Computed values

the gas-phase dissociation Htfac⁺ (rearranged) → CF3C(OH)CHC(O)CH2⁺ (rearranged) + H (parent molecule: trifluoroacetylacetone (enol)) was studied in ωB97M-V//ωB97X-D3(BJ) (remark: not checked against measurements), where its reaction energy for dissociation at 0 K equals 2.92 eV. Within r²SCAN+rVV10, the polar Pca2₁ phase of Hf₀.₅Zr₀.₅O₂ with 12.5 cat.% Gd and compensating vacancies on 3.12% of O sites ((111) film at +2% biaxial strain, one quasi-random Hf14Zr14Gd4O62 cell, single domain, axis 1 the long one and 3 along the polarization as counted from fluorite) (remark: the polar phase is strongly distorted; functionals disagree widely) is found to have a clamped-ion piezoelectric stress constant e33 of 0.47 C/m² and an ion-relaxation contribution to e33 of -0.91 C/m². an unsupported 3-cation-layer (111) slab cleaved from ferroelectric o-Hf₀.₅Zr₀.₅O₂ (Pca21) (polar axis c, Hf and Zr in alternate planes, with 1 × (F⁻ added on the positive face and O replaced by F on the negative face) per 45 Å² cell) was studied in r²SCAN+rVV10 (remark: not checked against measurements), where its mean M–(μ_2-F) bond distance on the face with negative bound charge equals 2.17 angstrom, its average partial charge (Bader) of F with cation coordination number 2 at the negative polar surface equals -0.78 e, its mean M–(μ_2-O) bond distance on the face with negative bound charge equals 1.99 angstrom, its average partial charge (Bader) of O with cation coordination number 2 at the negative polar surface equals -1.26 e, its mean M–(μ_3-O) bond distance on the face with negative bound charge equals 2.15 angstrom and its average partial charge (Bader) of O with cation coordination number 3 at the negative polar surface equals -1.33 e. Within LAK on r²SCAN geometries, a Ga atom (bonded to 4 O; 2.92 Å from the defect) at an O vacancy holding one H (charge +1; as H on metal; the missing O was bonded to 2 In and 1 Ga; nearest metals In at 2.0 Å, In at 2.2 Å, Ga at 2.9 Å, Ga at 3.1 Å and Zn at 3.2 Å) in low-density a-InGaZnO₄ (ρ = 5.53 g/cm³) (remark: such values missed their lab check; a learned potential made the glass; the sign means little, as η is near 1) is found to have a ⁷¹Ga NMR quadrupolar coupling parameter C_Q of -12.9 MHz. Vacancy-assisted Ru migration in TiSi₂ in #70 (on Ti's site, paired with a vacancy of Ti, axes a < b < c) was studied in r2SCAN meta-GGA (remark: not checked against measurements; an upper bound; activation energies built on it missed their lab check), where its energy barrier for migration parallel to [011] equals 4.27 eV, its upper limit on the migration energy for diffusion in all three dimensions equals 4.58 eV and its highest saddle-point energy for solute jumps, relative to the most stable solute–vacancy pair equals 4.11 eV. Within r²SCAN+rVV10//rev-vdW-DF2, the reaction Ru(CH3NC(CH3)NCH2)(Me-amd)(CO)2* → Ru(Me-amd)(CO)2* + CH3NC(CH3)NCH2* on Ru(10-15) (Me-amd: N,N'-dimethylacetamidinate) (remark: this method puts whole depositions too far uphill) is found to have a reaction energy with each species adsorbed separately of -1.49 eV. Within PBE0-D3(BJ)//ωB97X-D3(BJ), the gas-phase ion-pair formation e⁻ + CHF2O → CHF2⁺ + O⁻ + e⁻ (parent molecule: difluoromethoxy radical) (remark: not checked against measurements) is found to have a 0 K thermochemical limit for the reaction of 11.67 eV. Y,Ge-codoped m-Hf₀.₅Zr₀.₅O₂ (P21/c), 12.5% Y and 6.25% Ge per cation site, compensating V_O on 3.12% of O sites (stress-free, one quasi-random Hf13Zr13Y4Ge2O62 cell) was studied in r²SCAN+rVV10 (remark: not checked against measurements), where its energy relative to the polar orthorhombic Pca2_1 phase equals -11.9 meV per formula unit. Within r²SCAN+rVV10, a lone copper adatom at an A step on Cu(111) whose edge has tungsten in every second site (remark: the slab's magnetism may be an artefact; the added element's arrangement is assumed) is found to have an energy change for attachment to the step from the lower terrace, relative to the terrace site of -0.974 eV. Substitutional Si on the N site (Si(N)) in wurtzite GaN in #186 (net spin 2 μB at charge +1 and 1 μB at charge 0) was studied in HISS (remark: one charge is never the lowest (negative U); the same atoms are lower as another defect; the carrier changes its orbital on the way; such barriers missed their lab check, and real ones can be far lower), where its Marcus activation energy for electron capture by the defect in charge state +1 equals 1.57 eV and its Marcus-theory energy barrier to hole capture, initial charge 0 equals 0.35 eV. Within rev-vdW-DF2//r²SCAN+rVV10, the etch step (*N)SiF3 + HF(g) + NH3(g) → *NH + NH3(g) + SiF4(g) (HF breaking the last Si-N back bond, with NH3 as the proton's relay; once the site has reacted with 2 HF) on β-Si₃N₄(0001) with OH and NH coverages of 6.0 and 6.0 nm⁻² (1.50 nm² cell) (remark: r2SCAN+rVV10 missed its lab check on barriers; the surface is metastable, as it has a lower form) is found to have a saddle-point energy relative to the separated-reactant asymptote of -0.32 eV, a reverse activation barrier measured from an intermediate state of 1.48 eV and a largest forward energy span between any two states of the reaction profile, including desorption of 1.24 eV. gaseous ScMe (name: methylscandium) was studied in ωB97X-D3(BJ), where its net atomic charge of scandium in the Hirshfeld scheme equals 0.26 e and its charge on the methyl ligand from Hirshfeld population analysis equals -0.26 e. Within optB88-vdW//rev-vdW-DF2, CH₃C(O)CHC(CH₂)O* ⟶ CH₃C(O)CHCCH₂* + O* at the Si-terminated (011) facet of IrSi (lattice constants b < a < c) (remark: the same calculation in rev-vdW-DF2 missed its lab check) is found to have a barrier height from the adsorbed reactant to the transition state of 1.22 eV. Within GGA-PBEsol, the band of the C-H stretch of CH3 bonded to N (the lower in wavenumber of 2 such; one mode per cell) at the reacting site after the step N-H* + Hf(NEtMe)4 → N-Hf(NEtMe)3* + HNEtMe on (101)-oriented alpha-cristobalite SiO₂ with 4.9 surface NH₂ sites per nm² (1.6 nm² cell) (remark: one of several forms of this termination; the product may have lower forms) is found to have a mean length of the bonds involved in the stretch of 1.115 angstrom. Within r²SCAN+rVV10, wurtzite-structure GaN containing 4.17 at.% strontium and 4.17 at.% silicon relative to total cations (stress-free, one quasi-random Ga44Sr2Si2N48 cell) (remark: not checked against measurements) is found to have a c-axis longitudinal acoustic velocity with piezoelectric stiffening of 7.96 km/s. the ligand redistribution SnCl₄(g) + AlI₃(g) → SnCl₃I(g) + AlClI₂(g) was studied in r²SCAN-D4 on a saddle from the learned potential OrbMol-v2 (remark: not checked against measurements; DFT didn't confirm this saddle), where its singlet TS electronic energy with respect to the isolated reactants equals -40.2 kJ mol⁻¹.